Simulation summary

Hf3ZrS8 [I-42m] by DFT-LDA (remark: doubtful: it includes the strain energy of another functional's geometry) → formation energy from the elements -1.5 eV atom⁻¹
lonsdaleite (C) [P6$_{3}$/mmc], +1.6% biaxial strain in the (0001) plane by r2SCAN meta-GGA → E(ε) − E(0) 11.33 meV per atom, average in-plane stress (tensile positive) 19.92 GPa
Fe$_{4}$RbBaAs$_{4}$ [Cmmm], spins ferromagnetic by DFT-LDA → net magnetization 0.0 Bohr magnetons per atom
γ-ZrH by DFT (PBE) → D(E) averaged from about 0.2 eV below to about 0.2 eV above E$_{F}$ 0.542 states/eV per atom, mean carrier speed at the Fermi energy 3.537 10⁵ m/s
LaIrGe [I41md], on the lattice of LaAlGe by DFT (PBEsol) → B$_{0}$ 99 GPa
CoRu [P3m1], -1% biaxial strain in the (0001) plane by DFT (PBEsol) → D(E) averaged from about 0.2 eV below to about 0.2 eV above E$_{F}$ 1.084 states/eV per atom, spin polarization P close to the Fermi level 0.22 %, maximum local spin moment 1.422 μB, E(ε) − E(0) 4.604 meV per atom, average in-plane stress (tensile positive) -6.292 GPa
Pb3Si3C2 [P3m1] by DFT (PBEsol) → D(E) averaged from about 0.2 eV below to about 0.2 eV above E$_{F}$ 0.381 states/eV per atom
ilmenite-type SnMnO3 [R-3], at 2.5 GPa by r2SCAN+rVV10 → net magnetization 0.0 Bohr magnetons per atom